DFT results

[PBEsol] NaRuPb2O6(001) surface (space group P2_1/c), d_slab = 4.0 Å: surface formation energy = 0.7 J/m²
[LDA] TiCoSi (space group P31m), Lu substituting for Ti, 1 in 9: density of electronic states g(E) within roughly 0.4 eV on either side of the Fermi level = 0.714 states/eV per atom